formula, space group, system, theory, formation energy [eV]
Bi2CaO5, "Pbca, No. 61", "neutral Bi vacancy (VBi), bismuth-rich environment", r2SCAN meta-GGA, 6.28
AlSi2S, "P-3m1, No. 164", "neutral S vacancy (VS), sulfur-rich environment", HSE06 hybrid DFT, 4.41
CuLiO, "I4/mmm, No. 139", "neutral Cu vacancy (VCu), copper-rich environment", DFT (PBEsol), 1.05
VAg3Se4, "P-43m, No. 215", "neutral Ag vacancy (Vac_Ag), silver-rich environment", r2SCAN+rVV10, 0.42